the reaction CH3CH2C* → CH3CHC* + H* on N/Ti-terminated TiN(100)
functional: harmonic transition-state theory on optB88-vdW//rev-vdW-DF2
remark: the same calculation in rev-vdW-DF2 missed its lab check on barriers
log₁₀ of the forward rate constant k_f (s⁻¹) at 200 °C: 4.1
log₁₀ of the forward rate constant k_f (s⁻¹) at 300 °C: 5.6
log₁₀ of the forward rate constant k_f (s⁻¹) at 400 °C: 6.7
log10 of the site-normalized backward rate constant in s⁻¹ at unit coverages, 300 °C: 8.5

the reaction BF3* → BF2* + F* on Mo(110)
functional: harmonic transition-state theory on RPBE//rev-vdW-DF2
log₁₀ of the forward rate constant k_f (s⁻¹) at 200 °C: 8.9
log₁₀ of the forward rate constant k_f (s⁻¹) at 300 °C: 9.7
log₁₀ of the forward rate constant k_f (s⁻¹) at 400 °C: 10.2
log10 of the site-normalized backward rate constant in s⁻¹ at unit coverages, 300 °C: 8.9
log₁₀ of the surface reaction probability per collision from the gas phase at 300 °C: -7.3

BN* + * → B* + N* on Ru(0001), with * a surface site
functional: harmonic transition-state theory on optB88-vdW//rev-vdW-DF2
remark: the same calculation in rev-vdW-DF2 missed its lab check on barriers
log₁₀ of the forward rate constant k_f (s⁻¹) at 200 °C: 1.7
log₁₀ of the forward rate constant k_f (s⁻¹) at 300 °C: 3.7
log₁₀ of the forward rate constant k_f (s⁻¹) at 400 °C: 5.0
log10 of the site-normalized backward rate constant in s⁻¹ at unit coverages, 300 °C: 0.8

the reaction H2O* + O* → 2 OH* on Al/Co-terminated CoAl(110)
functional: harmonic transition-state theory on r²SCAN+rVV10//rev-vdW-DF2
remark: the same calculation in rev-vdW-DF2 missed its lab check on barriers; a lower minimum lies just before the saddle; the slab's lower magnetic state isn't used
log10 of the forward rate coefficient in s⁻¹ per surface site at 200 °C, for unit coverages of the reactants: 13.0
log10 of the forward rate coefficient in s⁻¹ per surface site at 300 °C, for unit coverages of the reactants: 13.1
log10 of the forward rate coefficient in s⁻¹ per surface site at 400 °C, for unit coverages of the reactants: 13.1

the reaction SiCl3* → SiCl2* + Cl* on Si/Ti-terminated C54-TiSi2(131) (axes a < b < c)
functional: harmonic transition-state theory on optB88-vdW//rev-vdW-DF2
remark: the same calculation in rev-vdW-DF2 missed its lab check on barriers
log₁₀ of the forward rate constant k_f (s⁻¹) at 200 °C: 12.3
log₁₀ of the forward rate constant k_f (s⁻¹) at 300 °C: 12.4
log₁₀ of the forward rate constant k_f (s⁻¹) at 400 °C: 12.5
log10 of the site-normalized backward rate constant in s⁻¹ at unit coverages, 300 °C: 2.1

CH3CH2C(O)CHCCHCH* → CH3CH2C(O)CHCCHC* + H* on Ir(211)
functional: harmonic transition-state theory on r²SCAN+rVV10//rev-vdW-DF2
remark: the same calculation in rev-vdW-DF2 missed its lab check on barriers
log₁₀ of the forward rate constant k_f (s⁻¹) at 200 °C: 6.3
log₁₀ of the forward rate constant k_f (s⁻¹) at 300 °C: 7.5
log₁₀ of the forward rate constant k_f (s⁻¹) at 400 °C: 8.4
log10 of the site-normalized backward rate constant in s⁻¹ at unit coverages, 300 °C: 3.1

reaction Mo(OH)* + H* → Mo* + H2O* on Mo/Si-terminated tetragonal MoSi2(110)
functional: harmonic transition-state theory on optB88-vdW//rev-vdW-DF2
remark: the same calculation in rev-vdW-DF2 missed its lab check on barriers; the saddle is only one stage's, and another may be higher; DFT didn't follow the whole path
log10 of the forward rate coefficient in s⁻¹ per surface site at 200 °C, for unit coverages of the reactants: -3.1
log10 of the forward rate coefficient in s⁻¹ per surface site at 300 °C, for unit coverages of the reactants: -0.4
log10 of the forward rate coefficient in s⁻¹ per surface site at 400 °C, for unit coverages of the reactants: 1.5
log10 of the site-normalized backward rate constant in s⁻¹ at unit coverages, 300 °C: 10.3

conversion of surface-bound SiI2N(C(CH3)(NCH(CH3)2))(CH(CH3)2) to surface-bound SiIN(C(CH3)(NCH(CH3)2))(CH(CH3)2) plus one iodine adatom on the cobalt/silicon-terminated (100) face of CoSi
functional: harmonic transition-state theory on RPBE//rev-vdW-DF2
remark: close to its periodic image, so may depend on the cell's size; no saddle, as the path falls straight to the products
log₁₀ of the forward rate constant k_f (s⁻¹) at 200 °C: 13.0
log₁₀ of the forward rate constant k_f (s⁻¹) at 300 °C: 13.1
log₁₀ of the forward rate constant k_f (s⁻¹) at 400 °C: 13.1
log10 of the site-normalized backward rate constant in s⁻¹ at unit coverages, 300 °C: 5.1